DFT results

## Ba3NiZn2 [Pnma, No. 62]
DFT-r2SCAN results
Fermi-level density of states: 0.88 per eV per atom

## Al3Cr [I4/mmm, No. 139]
DFT-r2SCAN results
Fermi-level density of states: 0.27 per eV per atom